compound; symmetry; case; method; energy difference ΔE with respect to the unstrained lattice [meV per atom]; σ_shear [GPa]
trigonal Hf3 S10 Zr2; P-3m1; strained +1.5% in shear between [1-100] and [11-20]; PBE+D3(BJ); 0.875; 0.870